First-principles data

[HSE06@PBE] Sr2SnHfO6 (strontium tin hafnium oxide) [P4/mmm], at 8 GPa: theoretical direct gap E_g,dir = 5.290 eV